Calculated properties

Compound	Symmetry	Case	Functional	Remark	Highest optical phonon frequency at Γ [cm-1]
Ga4PN2Sb	P-4m2	-	HSE12	without LO-TO splitting	532
VF5	P4/n	at 3 GPa	HSE06+D3	without LO-TO splitting	808
MgGeSe2	P-3m1	-	DFT (PBEsol)	without LO-TO splitting	271
Ni2AuCd	P4/mmm	-	HSE06 hybrid DFT	without LO-TO splitting	217